With rVV10, we obtain for InCl2Br (space group C2/m) a cell volume per atom of 28.4 Å³/atom.